DFT results

Y4AgGa in P4/mmm; DFT (LDA); formation energy from the elements -0.31 eV/atom
LaCuGe2 in R-3m, No. 166; PET-OMat-S (machine-learned potential); formation energy from the elements -0.50 eV/atom
LiInSb in P-3m1, No. 164; DFT-HSE06; formation energy from the elements -0.40 eV/atom
ZrMo2CN2 in I4mm, No. 107; DFT-r2SCAN; formation energy from the elements -0.67 eV/atom
Zr2Pt2GeSi in R3m; DFT-r2SCAN; formation energy from the elements -1.14 eV/atom
CuBO2 in C2/c, No. 15; r2SCAN+D3(BJ); formation energy from the elements -1.62 eV/atom
NiAg2In in I4/mmm, No. 139; RPA@r2SCAN; formation energy from the elements 0.04 eV/atom
Hf2N2Se in Immm; DFT-PBEsol; formation energy from the elements -1.75 eV/atom